First-principles data

PET-OMat-S (machine-learned potential) gives CsRb3Gd4Se8 (R-3m) a formation energy of -1.75 eV per atom.
DFT-HSE06 predicts that a neutral Ga-on-Sb antisite (Ga(Sb)) in AlGa2PSb2 (I-4m2, #119) (30-atom supercell) has a calculated widest band gap in the vicinity of the Fermi level of 0.338 eV and a calculated E_LUMO − E_HOMO of 0.000 eV.
SevenNet-0 (machine-learned potential) predicts that a neutral Sb monovacancy (V(Sb)) (next to 2 Ba, 3 Ga and 1 Sn) in SnGaBaSb3 (P21/m, #11) (24-atom supercell, referenced to the pure elements) has a ΔE_f of 0.84 eV.
DFT-PBEsol predicts that a PtIrLa3(110) slab (C2/m, #12) (8.2 Å thick) has a specific surface energy of 1.04 J/m^2.